With r2SCAN+rVV10, we obtain for La4PSe3 (space group Cmmm) a band centre from the Fermi level (filled shells, Se 4p) of -4.32 eV.
With r2SCAN+rVV10, we obtain for HgSnSe (space group Cmcm) an electrons per atom (filled shells, Hg 5d) of 10, a band centre from the Fermi level (filled shells, Hg 5d) of -6.67 eV, an electrons per atom (filled shells, Sn 5s) of 1.8, a band centre from the Fermi level (filled shells, Sn 5s) of -6.38 eV, an electrons per atom (filled shells, Sn 5p) of 2.0 and an electrons per atom (filled shells, Se 4p) of 4.5.
Calculations on Sr3Co2RhO9 (space group C2) with r2SCAN+U yield a distance to the next valence band of its spin of 0.00 eV.
With r2SCAN, we obtain for Sc6C3S2 (space group C2/m) an elastic constant (C44) of 76.0 GPa, an elastic constant (C55) of 79.4 GPa, an elastic constant (C66) of 85.0 GPa, an elastic constant (C15) of -8.7 GPa, an elastic constant (C25) of 10.0 GPa and an elastic constant (C35) of 0.3 GPa.
Calculations on MgNiIrZn (space group F-43m) with r2SCAN yield an energy of formation of -0.2 eV/atom.
Calculations on LaRuGa4 (space group Pmma) with r2SCAN yield a reflectance (450 nm) of 49 %, a reflectance (550 nm) of 55 %, a reflectance (633 nm) of 53 % and a reflectance (650 nm) of 52 %.
With r2SCAN+U, we obtain for Ba2BiFeO6 (space group Fm-3m) a shear modulus of 83.8 GPa, a Young's modulus of 210 GPa, a Poisson ratio of 0.25, a density of 7.47 g/cm³, a hydrostatic bulk modulus of 141 GPa and a universal anisotropy index of 0.07.
With r2SCAN, we obtain for LaMg4Ag2 (space group P42/mnm) an absorption of a small sphere in water (400 to 700 nm) of 19 μm²/μm³ and an absorption of a small sphere in water (700 to 1350 nm) of 4.1 μm²/μm³.
Calculations on Ba8Cr3N8 (space group C2/m) with r2SCAN yield a net moment of 0.0 μB/atom.
Calculations on Zr2NbPt (space group P4/mmm) with r2SCAN yield an interband ε2 (3 eV) of 12 and an interband ε2 (5 eV) of 11.
With r2SCAN, we obtain for KTl2F8 (space group C2/m) a mean Bader basin volume (K) of 18.7 Å³, a mean Bader basin volume (Tl) of 13.7 Å³ and a mean Bader basin volume (F) of 13.5 Å³.
With r2SCAN, we obtain for TiTaSn (space group I4/mmm) a nearest neighbours (Ti–Sn) of 2.81 Å and a nearest neighbours (Ta–Ta) of 2.82 Å.
With r2SCAN, we obtain for CaLa4Ga5 (space group P4/mmm) (remark: metallic, and in good metals electrons carry most of the heat) a bulk over shear modulus of 1.98, a longitudinal sound speed of 3.83 km/s, a transverse sound speed of 2.11 km/s, a mean sound speed of 2.35 km/s, a Debye temperature of 235 K and a minimum lattice thermal conductivity of 0.51 W/(m K).
With r2SCAN, we obtain for Ni6Al2B (space group Fm-3m) a bulk modulus of 205 GPa.
With r2SCAN+rVV10 shifted to the HSE06 gap, we obtain for Ra2NpS6 (space group P42/nmc) a refractive index at long wavelengths of 2.41, an electronic permittivity of 5.81, a refractive index at 589 nm of 2.75, a birefringence at long wavelengths of 0.122, a birefringence at 589 nm of 0.257 and an onset of direct absorption at 1 per μm of 2.21 eV.
Calculations on ScHf5Rh6 (space group Cmmm) with r2SCAN yield a unscreened plasma energy of free electrons of 6.10 eV, a least unscreened plasma energy over polarisations of 5.76 eV, a lowest plasmon of 12.31 eV, a plasmonic quality −ε1/ε2 at 633 nm of 0.48, a sunlight absorbed by an opaque piece of 40 % and a daylight through a 10 nm film of 52 %.
Calculations on Mg5HfPd4 (space group P4/mmm) with r2SCAN yield a mean Bader basin volume (Mg) of 5.8 Å³, a mean Bader basin volume (Hf) of 33.4 Å³ and a mean Bader basin volume (Pd) of 26.7 Å³.
Calculations on Hg3CrO2F6 (space group R-3m) with r2SCAN+U+rVV10 yield a site moments (Cr) of 1.73 μB and a site moments (O) of -0.04 μB.
With r2SCAN, we obtain for Y2Nb2GeSi (space group P4mm) a field gradient Vzz (Nb) of 0.87 ×10²¹ V/m², a field gradient's asymmetry (Nb) of 0.50, a quadrupole coupling size (Nb) of 6.74 MHz, a highest NQR line (Nb) of 1.10 MHz, a field gradient Vzz (Ge) of -0.26 ×10²¹ V/m² and a field gradient's asymmetry (Ge) of 0.00.
Calculations on Sr2BrClF2 (space group P4mm) with r2SCAN yield a distance to the next valence band of 0.00 eV.
With r2SCAN+U, we obtain for MoP2O7 (space group C2) a hole mass (at 17° from c) of 5.6 m_e, a hole mass (at 17° from the normal to the bc plane) of 7.3 m_e and a hole mass (along b) of 9.0 m_e.
Calculations on SiTe (space group P-3m1) with r2SCAN+rVV10 yield a states at the Fermi level of 0.072 per eV per atom.
Calculations on Sr2Pt4Zn3Sn (space group P-4m2) with r2SCAN yield an electrons per atom (filled shells, Pt 5d) of 9.3, a band centre from the Fermi level (filled shells, Pt 5d) of -3.19 eV, an electrons per atom (filled shells, Zn 3d) of 10, a band centre from the Fermi level (filled shells, Zn 3d) of -7.25 eV, an electrons per atom (filled shells, Sn 5s) of 1.6 and a band centre from the Fermi level (filled shells, Sn 5s) of -7.75 eV.
With r2SCAN+rVV10, we obtain for Cs4LaAc3Te8 (space group R-3m) a volume of 45 Å³/atom.